Cu2Cr3SbSe8 [R-3m], neutral H in an interstitial position, vs. pure elements, 28 atoms/cell / DFT (PBEsol) / energy of formation: 0.64 eV
Mg5Pd6Sn [P2/m] / HISS / electronic DOS in a window of about ±0.4 eV centered on the Fermi energy: 0.298 states/eV per atom
ordered W0.5Mo0.5S0.5Se1.5 [Pm], freestanding sheet, layer count 2 / r2SCAN+D3(BJ) / energy of cleavage: 0.47 J/m2
Ti2MnPt2CuAl2 [P-4m2], neutral Pt monovacancy (site 2 of 2), 32 atoms per supercell / AM05 / electronic DOS in a window of about ±0.4 eV centered on the Fermi energy: 0.547 states/eV per atom
Co5Ni2, (001) slab, approx. thickness: 11 Å, orientation: {210} (parent cubic basis) / HISS (remark: doubtful: the run may have ended in a false, metastable or unconverged electronic or spin state) / net magnetic moment μ: 1.57 μB/atom
Pd6CuAl2(001) [Fmmm], 6.1 Å thick film / DFT (r2SCAN) / electronic DOS in a window of about ±0.2 eV centered on the Fermi energy: 0.395 states/eV per atom
Hg3Se2Te(010) [Cc], 20.0 Å thick film / Stillinger-Weber (force field) / surface energy per unit area: 0.48 J/m2
AuAg6In2 [C2/m] / DFT (r2SCAN) / theoretical Eg: 0.00 eV
Pd2Au2Cu [C2/m] / DFT (r2SCAN) / shortest interatomic distance d_min: 2.736 angstrom
ZrRuRhGa [F-43m] / rev-vdW-DF2 (remark: doubtful: it includes the strain energy of another functional's geometry) / formation energy from the elements: -0.77 eV per atom
L12 Fe3Ni [Pm-3m] / DFT (PBEsol) / cell parameter a: 3.501 angstrom / mass per unit volume: 8.753 g/cm^3 / ⟨dNN⟩: 2.476 angstrom / shortest interatomic distance d_min: 2.476 angstrom
AlB2-type yttrium diboride(10-11) [P6/mmm], 20.5 Å thick film / DFT (PBEsol) / surface energy per unit area: 1.91 J/m2
La2PtGe3 [Pmm2] / rVV10 / electronic DOS in a window of about ±0.4 eV centered on the Fermi energy: 0.495 states/eV per atom
Sn3Ge2Si [Cm] / DFT (PBEsol) / formation energy from the elements: 0.05 eV per atom
CrTiWN3 [P3m1], neutral W monovacancy, vs. pure elements, 24 atoms/cell / DFT (r2SCAN) / energy of formation: 2.39 eV
MAX-phase niobium gallium carbide, Bi dopant on a Nb site, 1/16 substitution / DFT (r2SCAN) / electronic DOS in a window of about ±0.4 eV centered on the Fermi energy: 0.411 states/eV per atom